{"formula": "C49-TiSi2/GaP (110) interface", "xc": "r2SCAN with HSE06 band edges", "remark": "this method failed a lab check: a barrier's change between two contacts on one III–V crystal; this method failed a lab check: a barrier's change between two nitrides or other such compounds on Si or Ge", "n-type Schottky barrier height [eV]": 1.23, "p-type Schottky barrier height [eV]": 1.00}
{"formula": "R-3c AlF3(01-12) on P2/c ScNbO4(010)", "xc": "r2SCAN+rVV10", "interfacial work of separation [J m-2]": 1.13, "shortest distance across the interface [Å]": 1.89, "interface dipole barrier [eV]": 2.69}